Computed values

At the r2SCAN+rVV10 level, rock salt ZnO with Ti on 4.17% of the cation sites and compensating vacancies on 4.17% of the cation sites (stress-free, one quasi-random Zn44Ti2O48 cell) shows a mean Bader charge on Ti atoms of 2.30 e, a mean Bader charge on Zn atoms of 1.34 e and a mean Bader charge on O atoms of -1.32 e.
According to r2SCAN meta-GGA, near-interfacial O_i defect in an a-Al2O3/a-SiO2 stack (depth 2.0 Å in amorphous Al2O3 measured from interface 1, 3 Al bonds in the +2 charge state, 4 Al bonds in the -2 charge state, EF at VBM(a-Al2O3), chemical potential from isolated O2) (remark: one site in one model; includes a wider rearrangement of the stack; not converged with the cell's size; an unsure charge correction; not checked against measurements) has a formation energy for a defect charge of -2 of 1.36 eV.
At the optB88-vdW//rev-vdW-DF2 level, the reaction SiHCl3* → SiCl3* + H* on Si-terminated TaSi2(10-12) precovered with 7.9 CH3 per nm² (1.53 nm² cell) (remark: the same calculation in rev-vdW-DF2 missed its lab check on clean surfaces' barriers; the layer has a lower arrangement that the search missed; the surface itself rearranges; the barrier may be too low, as DFT didn't follow the whole path) shows an apparent activation barrier, referenced to the gas-phase reactant of 0.60 eV.
According to PBEsol (partly with r2SCAN force constants) + T-matrix, a Li_i center in monoclinic hafnium dioxide in P21/c, monoclinic (charge state +1) (remark: not checked against measurements; the defect's scattering is probably a little low; a charged defect's resonance can depend on the cell's size; the host's anharmonic force constants fit less well than usual) has a lowest phonon resonance frequency (sharp or broad resonance) in the scattering phase shifts of 5.6 THz.